formula & symmetry & theory & remark & formation energy [eV/atom] & experimental value \\
\hline
Na$_2$Al$_2$SiSb & P4mm, No. 99 & DFT (PBE) & - & -0.1 & - \\
AgIn$_3$ & P$\bar{6}$m2, No. 187 & DFT-LDA & - & 0.0 & - \\
NiSn & Pnma, No. 62 & r²SCAN+rVV10 & doubtful: it includes the strain energy of another functional's geometry & -0.2 & NiSn (phase not stated): formation enthalpy = -62.7 kJ/mol (298 K) \\
Fe$_4$Co$_5$Pt & Cmmm, No. 65 & PET-OMat-S (machine-learned potential) & - & 0.0 & - \\
KHgSb & P6$_3$mc, No. 186 & DFT (PBEsol) & - & -0.3 & - \\
ordered Sr$_{0.5}$Ca$_{1.5}$ZnN$_2$ & Amm2, No. 38 & r2SCAN meta-GGA & - & -0.8 & - \\
Ta$_3$WC$_4$ & C2/c, No. 15 & DFT-LDA & - & -0.5 & - \\
CrCoSi & Pnma, No. 62 & DFT (PBE) & - & -0.4 & - \\
K$_2$AuAlI$_6$ & P4/mmm, No. 123 & SevenNet-0 (machine-learned potential) & - & -0.9 & - \\
MnNi$_3$F$_8$ & P2/m, No. 10 & LAK & doubtful: it includes the strain energy of another functional's geometry & -2.7 & - \\
AuInSTe & R3m & PET-OMAD-S (machine-learned potential) & - & -0.2 & - \\
La5YO9 & R3 & WC & - & -3.6 & - \\
Ca$_2$PbSnO$_6$ & C2/m, No. 12 & MACE-MPA-0 (machine-learned potential) & - & -2.1 & - \\
HfMoTe$_4$ & Pm, No. 6 & rVV10 & - & -0.4 & - \\
LiAg$_2$ & P2/m, No. 10 & DFT (PBE) & doubtful: it includes the strain energy of another functional's geometry & -0.1 & - \\
ZrSSe & Imma & DFT (PBEsol) & doubtful: it includes the strain energy of another functional's geometry & -1.5 & - \\